| formula | space group | theory | maximum long-time d-shell magnetic moment in the paramagnetic phase [μB] | maximum instantaneous local moment of a d shell [μB] |
|---|---|---|---|---|
| Fe₈Co | I4/mmm | PBEsol+DMFT | 1.794 | 2.351 |